Calculated properties

At the r2SCAN+D4 level, (CH3OCl)(HCl) (space group P21) shows a V/N of 13.6 Å3/atom.
At the r²SCAN level, Mn2Co3NiSi2 (space group P42/mcm) shows a crystal density of 7.52 g/cm^3, an energy above the convex hull of competing phases of 0 meV/atom, an atomization energy per atom of 4.82 eV atom⁻¹ and a D(EF) of 0.24 per eV per atom.
At the HSE06 level, CaBiO2(NO2) (space group Cm, monoclinic) shows a calculated band gap of 3.45 eV.
At the GGA-PBE level, CaReB4 (space group Cmmm) shows a V/N of 10.4 Å3/atom.
According to GGA-PBE, Cs2TlAlF6 (space group Fm-3m) has a V/N of 19.6 Å3/atom.
At the r²SCAN level, CePtBi (space group F-43m, cubic) shows a V/N of 27.0 Å3/atom.
At the r2SCAN+rVV10 level, Ba2BiTe (space group I4_1/amd, tetragonal) shows a V/N of 47.3 Å3/atom.
According to an independent-particle absorption spectrum (r2SCAN+rVV10, shifted to HSE06's gap), InPaO4 (space group C2/c, monoclinic) (gap: HSE06, wavelength: 589, thickness: 500) has an Abbe number (νd) of 26.9.
According to r2SCAN+rVV10, Mo5O14Cl2 (space group Pc) has a shear elastic modulus of 25 GPa and an E-modulus of 57 GPa.
At the r2SCAN+U level, LiCoFeO3 (space group C2/m, monoclinic) shows a net magnetic moment μ of 0.00 μ_B/atom.
At the r2SCAN+U level, delafossite PdCrO2 shows an E_f of -1.67 eV atom⁻¹.
According to r²SCAN, BaMg2P2 (space group I4/mmm, tetragonal) has a crystal density of 3.41 g/cm^3, an energy above the convex hull of competing phases of 31 meV/atom and an atomization energy per atom of 3.55 eV atom⁻¹.
At the r2SCAN+U level, Cs2ScVF6 (space group I4/mmm, tetragonal) shows a crystal density of 4.18 g/cm^3 and an energy above the convex hull of competing phases of 177 meV/atom.
According to HSE06, LiTlSe2 (space group P-4m2, tetragonal) has a calculated lowest direct bandgap of 1.15 eV.
At the r²SCAN level, KBS2O8 (space group I-4, tetragonal) shows a net magnetic moment μ of 0.00 μ_B/atom.
At the HSE06 level, CsZn4AsP2 (space group P4/mmm, tetragonal) shows a net magnetic moment μ of 0.00 μ_B/atom.